With Boltzmann equation in r2SCAN, we obtain for Al$_2$GeO$_5$ (C2/c, monoclinic) (temperature: 300) an orientation-averaged phonon thermal conductivity at 300 K from r²SCAN Boltzmann transport calculations of 15.59 W/m-K, a r2SCAN phonon thermal conductivity κ$_{ph}$ in the direction of poorest heat conduction at 300 K of 14.3 W/m-K, a r2SCAN Boltzmann-transport lattice thermal conductivity anisotropy (highest/lowest direction) at 300 K of 1.22, a ⟨Γ/ω⟩ (phonon BTE, r2SCAN, 300 K) of 1.10 % and a relative coherence contribution to the lattice thermal conductivity at 300 K (BTE, r2SCAN) of 3.71 %.
With Boltzmann equation in r2SCAN+rVV10, we obtain for Mg$_2$AlAsN$_4$ (I$\bar{4}$, tetragonal) (temperature: 300) an orientation-averaged phonon thermal conductivity at 300 K from r²SCAN Boltzmann transport calculations of 62.65 W/m-K, a vdW-corrected r2SCAN phonon thermal conductivity κ$_{ph}$ in the direction of poorest heat conduction at 300 K of 61.5 W/m-K, a r2SCAN Boltzmann-transport lattice thermal conductivity anisotropy (highest/lowest direction) at 300 K of 1.05, a ⟨Γ/ω⟩ (phonon BTE, r2SCAN, 300 K) of 0.36 % and a relative coherence contribution to the lattice thermal conductivity at 300 K (BTE, r2SCAN) of 0.18 %.